Calculated properties

[r²SCAN] barium rhodium bismuth antimonide (Ba2Rh4BiSb3) (P-4m2): 450 nm reflectance = 36 %, 550 nm reflectance = 47 %, 633 nm reflectance = 48 %, 650 nm reflectance = 49 %